DFT results

NbLi₅O₅(110) surface (space group C2/m, no. 12), terminated by a half layer of O over 2 Li by DFT-r2SCAN -> outward relaxation of surface O atoms relative to the slab center -0.03 angstrom
MnP-type MoAs(101) surface, terminated by As over As and Mo by DFT-r2SCAN -> outward relaxation of surface As atoms relative to the slab center -0.01 angstrom
MnRb₃H₅(100) surface (space group I4/mcm, no. 140), terminated by Rb over 2 H by DFT-r2SCAN -> outward relaxation of surface Rb atoms relative to the slab center -0.10 angstrom
Ta₆CN₂(0001) surface (space group P3̄1m, no. 162), terminated by a half layer of N over 3 Ta by DFT-r2SCAN -> outward relaxation of surface N atoms relative to the slab center -0.32 angstrom
Ni₂BaGe₂(110) surface (space group I4/mmm, no. 139), terminated by a half layer of BaGe₂ over 2 Ni by DFT-r2SCAN -> outward relaxation of surface Ba atoms relative to the slab center 0.14 angstrom, outward relaxation of surface Ge atoms relative to the slab center -0.35 angstrom
Li2AuSn2 (space group I41/amd), (001) surface, ending in half a plane of Au over LiSn by DFT-r2SCAN -> outward relaxation of surface Au atoms relative to the slab center -0.67 angstrom
Ti₃NiS₆(101̄0) surface (space group R3̄, no. 148), terminated by Ti3NiS6 over Ti3NiS6 by DFT-r2SCAN -> outward relaxation of surface Ni atoms relative to the slab center -0.50 angstrom, outward relaxation of surface Ti atoms relative to the slab center -0.39 angstrom
AgMoO2(PO4) (space group P21/c), (001) surface, ending in Ag (out of AgO2) over half a plane of O, O, 2 O (out of AgO2) and AgMo2OP by DFT-r2SCAN -> outward relaxation of surface Ag atoms relative to the slab center -0.54 angstrom
VTaB₃(110) surface (space group Cmcm, no. 63), terminated by Ta over V by DFT-r2SCAN -> outward relaxation of surface Ta atoms relative to the slab center -0.11 angstrom
Cd₇HgTe₈(110) surface (space group F4̄3m, no. 216), terminated by a half layer of Cd₄Te₄ over HgCd₃Te₄ by r2SCAN+rVV10 -> outward relaxation of surface Te atoms relative to the slab center 0.18 angstrom, outward relaxation of surface Cd atoms relative to the slab center -0.65 angstrom
orthorhombic Ca2Si (space group Pnma), (100) surface, ending in Ca over Ca by DFT-r2SCAN -> outward relaxation of surface Ca atoms relative to the slab center -0.52 angstrom
Ta3W (space group Cmmm), (111) surface, ending in half a plane of W over Ta by DFT-r2SCAN -> outward relaxation of surface W atoms relative to the slab center -0.34 angstrom
Ca3AlP3 (space group Pnma), (001) surface, ending in half a plane of Ca over Ca by DFT-r2SCAN -> outward relaxation of surface Ca atoms relative to the slab center -0.31 angstrom
Mo₂C(101) surface (space group Pnnm, no. 58), terminated by Mo over C by DFT-r2SCAN -> outward relaxation of surface Mo atoms relative to the slab center -0.33 angstrom
NbY₃O₇(1̄12) surface (space group P1̄, no. 2), terminated by O over O and O by DFT-r2SCAN -> outward relaxation of surface O atoms relative to the slab center -0.13 angstrom
NaBC4O8 (space group Cmcm), (001) surface, ending in O over O and C by DFT-r2SCAN -> outward relaxation of surface O atoms relative to the slab center -0.07 angstrom
BaPr2ZnO5 (space group I4/mcm), (112) surface, ending in half a plane of Zn2O2 over O by DFT-r2SCAN -> outward relaxation of surface O atoms relative to the slab center -0.34 angstrom, outward relaxation of surface Zn atoms relative to the slab center -0.29 angstrom
NiSrF₆(112̄0) surface (space group R3̄m, no. 166), terminated by 2 F over SrNiF₂ by r2SCAN+U -> outward relaxation of surface F atoms relative to the slab center 0.04 angstrom
AuLaBaTe₂S(130) surface (space group Cmcm, no. 63), terminated by Au over S by r2SCAN+rVV10 -> outward relaxation of surface Au atoms relative to the slab center -0.74 angstrom
CoMg₄La(100) surface (space group Pmma, no. 51), terminated by a half layer of LaMgCo over Mg by DFT-r2SCAN -> outward relaxation of surface La atoms relative to the slab center -0.42 angstrom, outward relaxation of surface Mg atoms relative to the slab center -0.35 angstrom, outward relaxation of surface Co atoms relative to the slab center -1.80 angstrom
RuCaO₄(001) surface (space group Pbcn, no. 60), terminated by O over O and CaRu by DFT-r2SCAN -> outward relaxation of surface O atoms relative to the slab center -0.06 angstrom
AuEuSb(0001) surface (space group P6₃/mmc, no. 194), terminated by a half layer of Eu over AuSb by r2SCAN+rVV10 -> outward relaxation of surface Eu atoms relative to the slab center -0.38 angstrom
LaBi (space group Fm-3m), (111) surface, ending in half a plane of Bi over La by r2SCAN+rVV10 -> outward relaxation of surface Bi atoms relative to the slab center -0.16 angstrom
Al₄ZnO₇(201) surface (space group C2/c, no. 15), terminated by Al over O, Al and 2 O by DFT-r2SCAN -> outward relaxation of surface Al atoms relative to the slab center -1.31 angstrom
Fe3Co4Ge (space group P4/mmm), (001) surface, ending in half a plane of FeGe over 2 Co by DFT-r2SCAN -> outward relaxation of surface Fe atoms relative to the slab center -0.15 angstrom, outward relaxation of surface Ge atoms relative to the slab center -0.12 angstrom
Sr2Mg3Cu2 (space group C2/m), (001) surface, ending in half a plane of Mg over Cu by DFT-r2SCAN -> outward relaxation of surface Mg atoms relative to the slab center -0.10 angstrom
CoPd3 (space group P4/mmm), (100) surface, ending in half a plane of Pd over CoPd by DFT-r2SCAN -> outward relaxation of surface Pd atoms relative to the slab center -0.14 angstrom
antiperovskite Ca3SnO (space group Pm-3m), (100) surface, ending in half a plane of Ca2O over CaSn by DFT-r2SCAN (remark: The ionisation energy lies outside the usual range, so it may be wrong) -> outward relaxation of surface Ca atoms relative to the slab center -0.21 angstrom, outward relaxation of surface O atoms relative to the slab center -0.16 angstrom
AlAuLa(101) surface (space group Pnma, no. 62), terminated by La over LaAu by DFT-r2SCAN -> outward relaxation of surface La atoms relative to the slab center -0.11 angstrom
sulvanite-type VCu₃Te₄(100) surface, terminated by a half layer of Cu over 2 Te by r2SCAN+rVV10 -> outward relaxation of surface Cu atoms relative to the slab center -0.36 angstrom
C₁₂H₁₀N₂O₄SZn(010) surface (space group C2/c, no. 15), terminated by 2 O over S, 2 O, a half layer of H, Zn, C₂H₂, C₂N₂ and C₄H₂ by r2SCAN+rVV10 -> outward relaxation of surface O atoms relative to the slab center -0.29 angstrom
Ag₆GeO₈S(001) surface (space group I4₁/amd, no. 141), terminated by a half layer of Ag over 2 O by DFT-r2SCAN -> outward relaxation of surface Ag atoms relative to the slab center -0.28 angstrom